First-principles data

1. ScNiGa₂ (space group No. 63): PBEsol θ_D from elastic constants 426.4 K
2. Ba₂Sr₂PBr₅ (space group No. 71): MACE-MPA-0+D3(BJ) (machine-learned potential) θ_D from elastic constants 192.6 K
3. InAuZrTe3 (space group Cmcm): PBEsol θ_D from elastic constants 174.2 K
4. MgCoGa2 (space group P21/c): PBEsol θ_D from elastic constants 413.7 K
5. W₃P₂N (space group No. 190): SevenNet-l3i5 (machine-learned potential) θ_D from elastic constants 461.1 K
6. Sr2PbSnO (space group P4/mmm): PBEsol θ_D from elastic constants 232.1 K
7. LaPtSi₂ (space group No. 63): PBEsol θ_D from elastic constants 340.7 K
8. Rh₂NiPtGe₂ (space group No. 115): PET-OMat-S (machine-learned potential) θ_D from elastic constants 315.3 K
9. Pd₈As₂P (space group No. 12): PBEsol θ_D from elastic constants 221.6 K
10. Sr₅Ga₂ (space group No. 15): PBEsol θ_D from elastic constants 155.7 K
11. CdSbP (space group C2): PBEsol θ_D from elastic constants 211.5 K
12. La₆CuAuAl₆Si₄ (space group No. 189): PET-OMat-S (machine-learned potential) θ_D from elastic constants 301.8 K
13. Sr₃Ca₃As₄P₂ (space group No. 189): MACE-MPA-0 (machine-learned potential) θ_D from elastic constants 297.6 K
14. La₄B₂O₅ (space group No. 12): SevenNet-l3i5 (machine-learned potential) θ_D from elastic constants 365.8 K
15. MnZnF4 (space group P21/c): PBEsol (remark: not the ground state) θ_D from elastic constants 385.9 K
16. La₂Zn₂AlIn (space group No. 8): HSE06 θ_D from elastic constants 291.7 K